Simulation summary

CuPN2 (space group No. 122), vanadium dopant on a P site, on 1 of 10 sublattice sites
functional: vdW-DF-cx
remark: doubtful: it includes the strain energy of another functional's geometry
ΔE_sub: -1.05 eV

Cu4Ge2Te5Se (space group No. 1)
functional: DFT (r2SCAN)
volume per atom: 25.9 Å3/atom

Al2InGa3As2Sb4 (space group C2)
functional: SevenNet-l3i5 (machine-learned potential)
Debye characteristic temperature from elastic data: 146.8 K

K2SrCd2O4 (010) surface (space group No. 12), 7.4 Å thin film
functional: HISS
calculated band gap E_g: 3.44 eV

SnGe3Te4 (space group R3m), Al substituting for Ge, 1 in 12
functional: DFT (r2SCAN)
calculated HOMO-LUMO gap: 0.000 eV

ordered Hf0.25Ti0.75C (space group No. 64)
functional: PET-OMat-S (machine-learned potential)
bulk modulus B_0: 219 GPa

TiMo11 (space group No. 65)
functional: hybrid DFT (HSE06)
remark: doubtful: it includes the strain energy of another functional's geometry
E_f: -0.06 eV per atom

YAgCuIn (space group No. 216), neutral Cu_{Y}, calculated in a cell of 32 atoms
functional: DFT-PBEsol
N(E) within ~0.4 eV of E_F: 0.404 states/eV per atom

Sn4BiTe5 (space group I4/m), (110) surface, 14.1 Å film
functional: BEEF-vdW
remark: doubtful
N(E) within ~0.2 eV of E_F: 0.479 states/eV per atom

Fe3PtNi4 (space group Cmmm)
functional: DFT-PBEsol
volume per atom: 11.4 Å3/atom

V3Ga2N (space group P4132)
functional: mBEEF
N(E) within ~0.4 eV of E_F: 0.590 states/eV per atom

Ti4Pd4Zn (space group No. 139)
functional: DFT (LDA)
N(E) within ~0.2 eV of E_F: 0.935 states/eV per atom

La3CuN3 (space group No. 123), neutral H_{i}, calculated in a cell of 28 atoms
functional: optPBE-vdW
N(E) within ~0.4 eV of E_F: 0.205 states/eV per atom

Cu3AsSe4 (space group I-42m), Sb substituting for Se, 1 in 16
functional: DFT (r2SCAN)
ΔE_sub: 0.88 eV

Ru2Ni2Cu (space group I4/mmm), (110) surface, 5.5 Å film
functional: hybrid DFT (HSE06)
remark: doubtful: it includes the strain energy of another functional's geometry
surface energy σ: 2.50 J m⁻²

Sc2O (100) surface (space group No. 141), 10.9 Å thin film
functional: vdW-DF-cx
N(E) within ~0.2 eV of E_F: 0.771 states/eV per atom

La6SiP2S3 (space group C2/m)
functional: vdW-DF3-opt2
N(E) within ~0.4 eV of E_F: 0.343 states/eV per atom

La3Pt4Ge4 (space group No. 71)
functional: WC
N(E) within ~0.4 eV of E_F: 0.660 states/eV per atom

TiRhPdCu (space group Pmmm)
functional: HISS
N(E) within ~0.4 eV of E_F: 0.247 states/eV per atom

HfPd2Ag (space group No. 123)
functional: LDA (VWN)
N(E) within ~0.2 eV of E_F: 0.327 states/eV per atom
mean Fermi velocity ⟨v_F⟩: 6.528 10⁵ m/s

NbMoSn4 (space group I4/mcm)
functional: HISS
N(E) within ~0.4 eV of E_F: 0.422 states/eV per atom

IrCoCu2Al6 (space group No. 156), neutral V_{Co}, 40-atom supercell, elemental reference states
functional: DFT (LDA)
remark: doubtful: it includes the strain energy of another functional's geometry
ΔE_f: 1.97 eV

Pb3CdS2Te2 (space group No. 6), Ag_{Cd}, on 1 of 4 sublattice sites
functional: WC
remark: doubtful: it includes the strain energy of another functional's geometry
ΔE_sub: 0.94 eV

Y2IrNi3 (space group No. 166), Au_{Ir}, on 1 of 4 sublattice sites
functional: DFT (r2SCAN)
N(E) within ~0.4 eV of E_F: 0.753 states/eV per atom